{"compound": "Cs3In5Si4O14", "space_group": "No. 187", "method": "r²SCANh", "formation energy from the elements [eV atom⁻¹]": -2.2}
{"compound": "CaMnFeHfO6", "space_group": "No. 4", "method": "r2SCAN", "mass density [g/cm^3]": 6.54, "energy relative to competing phases [meV atom⁻¹]": 49, "cohesive energy [eV atom⁻¹]": 6.07}
{"compound": "cobalt monosilicide (CoSi)", "space_group": "No. 14", "system": "(011) surface plane, non-spin-polarized", "method": "r2SCAN", "surface energy [J/m2]": 2.1}
{"compound": "TeO2F2", "space_group": "No. 14", "method": "diffusion Monte Carlo on cohesion (with LDA's fixed nodes, against r²SCAN+rVV10)", "DMC correction to the cohesive energy [eV atom⁻¹]": -0.43}